Computed values

Formula & Symmetry & Case & Theory & Mean atomic volume [Å3/atom] \\
\hline
Bi2OSe2 & Cmc21 & - & r2SCAN meta-GGA & 25.1 \\
Al2BAs3 & P3m1 & at a pressure of 4.5 GPa & DFT (PBEsol) & 18.9 \\